{"formula": "baddeleyite-type hafnium oxide", "case": "Sc_Hf–Sc_Hf pair, charge -1, spin 1/2, about C1 symmetry, nucleus: Hf with 7 O at 2.04 to 2.23 Å, 2.21 Å from the atom with the most spin", "xc": "HSE06", "remark": "this charge is never the stable one", "Voronoi spin population of the atom [electrons]": -0.012, "p-orbital spin population in the atom's PAW sphere [electrons]": -0.001, "integrated d spin density inside the atomic PAW sphere [electrons]": -0.012}
{"formula": "4H-silicon carbide", "case": "O_i–Ga_Si pair, 4H polytype, charge 0, spin 1/2, on the quasi-cubic site of Si, about Cs symmetry, nucleus: Si with 4 C at 1.86 to 1.89 Å, 4.46 Å from the atom with the most spin, mean of 2 alike", "xc": "r²SCAN on HSE06 geometries", "Voronoi spin population of the atom [electrons]": 0.008}